First-principles data

wurtzite AlN with Mg on 8.33% of the cation sites and Hf on 8.33% of the cation sites ((0001) film at 0% biaxial strain, one quasi-random Al40Mg4Hf4N48 cell, single domain) was studied in DFT-LDA (remark: not checked against measurements), where its piezoelectric modulus e33 equals 2.08 C/m², its piezoelectric modulus e31 equals -0.73 C/m², its piezoelectric modulus e15 equals -0.35 C/m² and its clamped-film piezoelectric coefficient e31,f equals -1.60 C/m².

Within DFT-LDA, wurtzite Al0.75Sc0.25N doped with Zr (6.25% of cation sites), charge-compensated by cation vacancies (2.08% of cation sites) ((0001) thin film under -2% biaxial strain, one quasirandom Al32Sc12Zr3N48 supercell, monodomain state) (remark: not checked against measurements) is found to have a piezoelectric modulus e33 of 2.55 C/m², a piezoelectric modulus e31 of -0.78 C/m², a piezoelectric modulus e15 of -0.38 C/m² and a clamped-film piezoelectric coefficient e31,f of -2.30 C/m².

Within DFT (PBEsol), vacancy-compensated Be-doped Pca2₁ HfO2, Be on 3.12% of cation sites and vacancies on 1.56% of O sites (Hf31BeO63 SQS (one configuration), (001) film, in-plane strain +2% biaxial, single domain, long axis labelled 1, polarization axis labelled 3 with its sense taken from the fluorite parent) (remark: not checked against measurements) is found to have a piezoelectric modulus e33 of -2.33 C/m², a piezoelectric modulus e31 of -2.81 C/m², a piezoelectric modulus e32 of -1.85 C/m², a piezoelectric modulus e15 of -0.47 C/m² and a piezoelectric modulus e24 of 0.37 C/m².

wurtzite AlN alloyed with Zn and Ge at 25% and 25% of the cation sites, respectively (zero stress, single Al24Zn12Ge12N48 SQS, monodomain state) was studied in HSE06 hybrid DFT (remark: not checked against measurements), where its piezoelectric modulus e33 equals 0.97 C/m², its piezoelectric modulus e31 equals -0.44 C/m², its piezoelectric modulus e15 equals -0.31 C/m² and its clamped-film piezoelectric coefficient e31,f equals -0.70 C/m².

polar orthorhombic (Pca21) HfO2 with Mg on 3.12% of the cation sites and compensating vacancies on 1.56% of the O sites ((001) film at +3% biaxial strain, one quasi-random Hf31MgO63 cell, single domain, axis 1 the long one and 3 along the polarization as counted from fluorite) was studied in DFT-LDA (remark: not checked against measurements), where its piezoelectric modulus e33 equals -2.23 C/m², its piezoelectric modulus e31 equals -3.01 C/m², its piezoelectric modulus e32 equals -1.90 C/m², its piezoelectric modulus e15 equals -0.62 C/m² and its piezoelectric modulus e24 equals 0.40 C/m².

Al–Y co-doped polar o-phase HfO2 (Pca2_1) with Al on 6.25% and Y on 6.25% of cation sites, compensated by vacancies on 3.12% of O sites (fully relaxed, one Hf28Al2Y2O62 special quasirandom structure (SQS), single-domain, x_1 along the long axis and x_3 along P, with P referenced to fluorite) was studied in r2SCAN+rVV10 (remark: not checked against measurements; the polar phase is strongly distorted), where its piezoelectric modulus e33 equals -0.68 C/m², its piezoelectric modulus e31 equals 0.00 C/m², its piezoelectric modulus e32 equals -0.70 C/m², its piezoelectric modulus e15 equals 0.21 C/m² and its piezoelectric modulus e24 equals 1.33 C/m².

Hf0.5Zr0.5O2:Ti (Pca2₁, Ti on 18.8% of cation sites) (fully relaxed, one Hf13Zr13Ti6O64 special quasirandom structure (SQS), single-domain, x_1 along the long axis and x_3 along P, with P referenced to fluorite) was studied in DFT-LDA (remark: not checked against measurements), where its piezoelectric modulus e33 equals -1.91 C/m², its piezoelectric modulus e31 equals -2.49 C/m², its piezoelectric modulus e32 equals -2.12 C/m², its piezoelectric modulus e15 equals -0.59 C/m² and its piezoelectric modulus e24 equals 0.89 C/m².

Within r2SCAN meta-GGA, polar orthorhombic (Pca21) ZrO2 with Y on 6.25% of the cation sites and Nb on 6.25% of the cation sites (Zr28Y2Nb2O64 SQS (one configuration), (001) film, in-plane strain +2% biaxial, single domain, long axis labelled 1, polarization axis labelled 3 with its sense taken from the fluorite parent) (remark: not checked against measurements) is found to have a piezoelectric modulus e33 of -2.49 C/m², a piezoelectric modulus e31 of -4.23 C/m², a piezoelectric modulus e32 of -2.69 C/m², a piezoelectric modulus e15 of -0.73 C/m² and a piezoelectric modulus e24 of 0.51 C/m².

wurtzite AlN alloyed with Zn and Si at 8.33% and 8.33% of the cation sites, respectively ((0001) thin film under +3% biaxial strain, one quasirandom Al40Zn4Si4N48 supercell, monodomain state) was studied in DFT (PBEsol) (remark: not checked against measurements), where its piezoelectric modulus e33 equals 2.16 C/m², its piezoelectric modulus e31 equals -0.44 C/m², its piezoelectric modulus e15 equals -0.15 C/m² and its clamped-film piezoelectric coefficient e31,f equals -1.28 C/m².

polar orthorhombic (Pca21) Hf0.5Zr0.5O2 with Pb on 3.12% of the cation sites and compensating vacancies on 1.56% of the O sites (stress-free, one quasi-random Zr16Hf15PbO63 cell, single domain, axis 1 the long one and 3 along the polarization as counted from fluorite) was studied in DFT-LDA (remark: not checked against measurements), where its piezoelectric modulus e33 equals -1.57 C/m², its piezoelectric modulus e31 equals -1.24 C/m², its piezoelectric modulus e32 equals -1.65 C/m², its piezoelectric modulus e15 equals -0.16 C/m² and its piezoelectric modulus e24 equals 0.72 C/m².

Within DFT (PBEsol), wurtzite Al0.83Sc0.17N with Y on 16.7% of the cation sites (stress-free, one quasi-random Al32Sc8Y8N48 cell, single domain) (remark: not checked against measurements) is found to have a piezoelectric modulus e33 of 2.39 C/m², a piezoelectric modulus e31 of -0.75 C/m², a piezoelectric modulus e15 of -0.35 C/m² and a clamped-film piezoelectric coefficient e31,f of -2.22 C/m².

Within r2SCAN meta-GGA, vacancy-compensated Al-doped Pca2₁ ZrO2, Al on 6.25% of cation sites and vacancies on 1.56% of O sites (Zr30Al2O63 SQS (one configuration), (001) film, in-plane strain -3% biaxial, single domain, long axis labelled 1, polarization axis labelled 3 with its sense taken from the fluorite parent) (remark: not checked against measurements; functionals disagree widely) is found to have a piezoelectric modulus e33 of -0.18 C/m².

Within DFT-LDA, polar orthorhombic (Pca21) Hf0.5Zr0.5O2 with Ga on 6.25% of the cation sites and compensating vacancies on 1.56% of the O sites ((111) film at -1% biaxial strain, one quasi-random Hf15Zr15Ga2O63 cell, single domain, axis 1 the long one and 3 along the polarization as counted from fluorite) (remark: not checked against measurements) is found to have a piezoelectric modulus e33 of -1.71 C/m², a piezoelectric modulus e31 of -0.88 C/m², a piezoelectric modulus e32 of -1.62 C/m², a piezoelectric modulus e15 of -0.14 C/m² and a piezoelectric modulus e24 of 0.97 C/m².

Within r2SCAN meta-GGA, wurtzite AlN alloyed with Mg and V at 8.33% and 4.17% of the cation sites, respectively (zero stress, single Al42Mg4V2N48 SQS, monodomain state) (remark: not checked against measurements) is found to have a piezoelectric modulus e33 of 1.51 C/m², a piezoelectric modulus e31 of -0.55 C/m², a piezoelectric modulus e15 of -0.27 C/m² and a clamped-film piezoelectric coefficient e31,f of -1.03 C/m².

wurtzite GaN alloyed with Li and Si at 2.08% and 4.17% of the cation sites, respectively (zero stress, single Ga45Si2LiN48 SQS, monodomain state) was studied in DFT (PBEsol) (remark: not checked against measurements), where its piezoelectric modulus e33 equals 0.76 C/m², its piezoelectric modulus e31 equals -0.43 C/m², its piezoelectric modulus e15 equals -0.30 C/m² and its clamped-film piezoelectric coefficient e31,f equals -0.62 C/m².

Within DFT (PBEsol), vacancy-compensated Ba-doped Pca2₁ ZrO2, Ba on 3.12% of cation sites and vacancies on 1.56% of O sites (Zr31BaO63 SQS (one configuration), (001) film, in-plane strain +1% biaxial, single domain, long axis labelled 1, polarization axis labelled 3 with its sense taken from the fluorite parent) (remark: not checked against measurements) is found to have a piezoelectric modulus e33 of -1.80 C/m², a piezoelectric modulus e31 of -2.10 C/m², a piezoelectric modulus e32 of -2.06 C/m², a piezoelectric modulus e15 of -0.41 C/m² and a piezoelectric modulus e24 of 0.61 C/m².

polar orthorhombic (Pca21) HfO2 with Mg on 6.25% of the cation sites and compensating vacancies on 3.12% of the O sites (stress-free, one quasi-random Hf30Mg2O62 cell, single domain, axis 1 the long one and 3 along the polarization as counted from fluorite) was studied in DFT-LDA (remark: not checked against measurements), where its piezoelectric modulus e33 equals -0.93 C/m², its piezoelectric modulus e31 equals -0.57 C/m², its piezoelectric modulus e32 equals -1.02 C/m², its piezoelectric modulus e15 equals 0.05 C/m² and its piezoelectric modulus e24 equals 0.72 C/m².

Within DFT-LDA, polar orthorhombic (Pca21) Hf0.5Zr0.5O2 with Er on 6.25% of the cation sites and compensating vacancies on 1.56% of the O sites (stress-free, one quasi-random Hf15Zr15Er2O63 cell, single domain, axis 1 the long one and 3 along the polarization as counted from fluorite) (remark: not checked against measurements) is found to have a piezoelectric modulus e33 of -1.50 C/m², a piezoelectric modulus e31 of -0.89 C/m², a piezoelectric modulus e32 of -1.45 C/m², a piezoelectric modulus e15 of -0.10 C/m² and a piezoelectric modulus e24 of 0.72 C/m².

Within DFT (PBEsol), wz-AlN with a cation-site Y concentration of 8.33% ((0001) thin film under +3% biaxial strain, one quasirandom Al44Y4N48 supercell, monodomain state) (remark: not checked against measurements) is found to have a piezoelectric modulus e33 of 2.49 C/m², a piezoelectric modulus e31 of -0.54 C/m², a piezoelectric modulus e15 of -0.15 C/m² and a clamped-film piezoelectric coefficient e31,f of -1.72 C/m².

Within r2SCAN meta-GGA, La–Gd co-doped polar o-phase HfO2 (Pca2_1) with La on 6.25% and Gd on 6.25% of cation sites, compensated by vacancies on 3.12% of O sites (fully relaxed, one Hf28La2Gd2O62 special quasirandom structure (SQS), single-domain, x_1 along the long axis and x_3 along P, with P referenced to fluorite) (remark: not checked against measurements) is found to have a piezoelectric modulus e33 of -0.76 C/m², a piezoelectric modulus e31 of -0.51 C/m², a piezoelectric modulus e32 of -0.91 C/m², a piezoelectric modulus e15 of 0.01 C/m² and a piezoelectric modulus e24 of 0.79 C/m².

wurtzite GaN with Y on 8.33% of the cation sites ((0001) film at +1% biaxial strain, one quasi-random Ga44Y4N48 cell, single domain) was studied in DFT (PBEsol) (remark: not checked against measurements), where its piezoelectric modulus e33 equals 1.26 C/m², its piezoelectric modulus e31 equals -0.42 C/m², its piezoelectric modulus e15 equals -0.25 C/m² and its clamped-film piezoelectric coefficient e31,f equals -0.83 C/m².

wz-AlN with a cation-site B concentration of 25% (zero stress, single Al36B12N48 SQS, monodomain state) was studied in HSE06 hybrid DFT (remark: not checked against measurements), where its piezoelectric modulus e33 equals 1.16 C/m², its piezoelectric modulus e31 equals -0.65 C/m², its piezoelectric modulus e15 equals -0.18 C/m² and its clamped-film piezoelectric coefficient e31,f equals -1.00 C/m².

Within r2SCAN+rVV10, polar orthorhombic (Pca21) Hf0.5Zr0.5O2 with Gd on 12.5% of the cation sites and Ta on 12.5% of the cation sites (fully relaxed, one Hf12Zr12Gd4Ta4O64 special quasirandom structure (SQS), single-domain, x_1 along the long axis and x_3 along P, with P referenced to fluorite) (remark: not checked against measurements) is found to have a piezoelectric modulus e33 of -1.87 C/m², a piezoelectric modulus e31 of -2.05 C/m², a piezoelectric modulus e32 of -1.82 C/m², a piezoelectric modulus e15 of -0.29 C/m² and a piezoelectric modulus e24 of 0.75 C/m².

polar orthorhombic (Pca21) HfO2 with Dy on 12.5% of the cation sites and compensating vacancies on 3.12% of the O sites (stress-free, one quasi-random Hf28Dy4O62 cell, single domain, axis 1 the long one and 3 along the polarization as counted from fluorite) was studied in r2SCAN+rVV10 (remark: not checked against measurements), where its piezoelectric modulus e33 equals -0.75 C/m², its piezoelectric modulus e31 equals -0.13 C/m², its piezoelectric modulus e32 equals -1.07 C/m², its piezoelectric modulus e15 equals 0.24 C/m² and its piezoelectric modulus e24 equals 0.66 C/m².

Within DFT-LDA, wurtzite AlN alloyed with Mg and Si at 12.5% and 12.5% of the cation sites, respectively (zero stress, single Al36Mg6Si6N48 SQS, monodomain state) (remark: not checked against measurements) is found to have a piezoelectric modulus e33 of 1.62 C/m², a piezoelectric modulus e31 of -0.65 C/m², a piezoelectric modulus e15 of -0.37 C/m² and a clamped-film piezoelectric coefficient e31,f of -1.18 C/m².

vacancy-compensated Sc-doped Pca2₁ Hf0.5Zr0.5O2, Sc on 6.25% of cation sites and vacancies on 1.56% of O sites (Hf15Zr15Sc2O63 SQS (one configuration), (001) film, in-plane strain -2% biaxial, single domain, long axis labelled 1, polarization axis labelled 3 with its sense taken from the fluorite parent) was studied in DFT (PBEsol) (remark: not checked against measurements; functionals disagree widely), where its piezoelectric modulus e33 equals -0.64 C/m².

wurtzite AlN alloyed with Mg and Si at 8.33% and 8.33% of the cation sites, respectively (zero stress, single Al40Mg4Si4N48 SQS, monodomain state) was studied in DFT (PBEsol) (remark: not checked against measurements), where its piezoelectric modulus e33 equals 1.57 C/m², its piezoelectric modulus e31 equals -0.63 C/m², its piezoelectric modulus e15 equals -0.35 C/m² and its clamped-film piezoelectric coefficient e31,f equals -1.12 C/m².

Within DFT-LDA, HfO2:Zr (Pca2₁, Zr on 75% of cation sites) (fully relaxed, one Zr24Hf8O64 special quasirandom structure (SQS), single-domain, x_1 along the long axis and x_3 along P, with P referenced to fluorite) (remark: not checked against measurements) is found to have a piezoelectric modulus e33 of -1.69 C/m², a piezoelectric modulus e31 of -1.22 C/m², a piezoelectric modulus e32 of -1.62 C/m², a piezoelectric modulus e15 of -0.18 C/m² and a piezoelectric modulus e24 of 0.76 C/m².

Within DFT (PBEsol), wurtzite AlN doped with Si (6.25% of cation sites), charge-compensated by cation vacancies (2.08% of cation sites) (zero stress, single Al44Si3N48 SQS, monodomain state) (remark: not checked against measurements) is found to have a piezoelectric modulus e33 of 1.60 C/m², a piezoelectric modulus e31 of -0.62 C/m², a piezoelectric modulus e15 of -0.35 C/m² and a clamped-film piezoelectric coefficient e31,f of -1.10 C/m².

Within DFT (PBEsol), charge-compensated W-doped polar orthorhombic HfO2 (Pca2_1) with W on 6.25% and vacancies on 3.12% of the cation sites (fully relaxed, one Hf29W2O64 special quasirandom structure (SQS), single-domain, x_1 along the long axis and x_3 along P, with P referenced to fluorite) (remark: not checked against measurements) is found to have a piezoelectric modulus e33 of -1.44 C/m², a piezoelectric modulus e31 of -2.02 C/m², a piezoelectric modulus e32 of -1.49 C/m², a piezoelectric modulus e15 of -0.28 C/m² and a piezoelectric modulus e24 of 0.56 C/m².

vacancy-compensated Sc-doped Pca2₁ Hf0.25Zr0.75O2, Sc on 6.25% of cation sites and vacancies on 1.56% of O sites (fully relaxed, one Zr23Hf7Sc2O63 special quasirandom structure (SQS), single-domain, x_1 along the long axis and x_3 along P, with P referenced to fluorite) was studied in DFT-LDA (remark: not checked against measurements), where its piezoelectric modulus e33 equals -1.50 C/m², its piezoelectric modulus e31 equals -0.93 C/m², its piezoelectric modulus e32 equals -1.50 C/m², its piezoelectric modulus e15 equals -0.13 C/m² and its piezoelectric modulus e24 equals 0.75 C/m².

Hf0.5Zr0.5O2:Ti (Pca2₁, Ti on 3.12% of cation sites) (fully relaxed, one Zr16Hf15TiO64 special quasirandom structure (SQS), single-domain, x_1 along the long axis and x_3 along P, with P referenced to fluorite) was studied in r2SCAN+rVV10 (remark: not checked against measurements), where its piezoelectric modulus e33 equals -1.66 C/m², its piezoelectric modulus e31 equals -2.00 C/m², its piezoelectric modulus e32 equals -1.87 C/m², its piezoelectric modulus e15 equals -0.34 C/m² and its piezoelectric modulus e24 equals 0.68 C/m².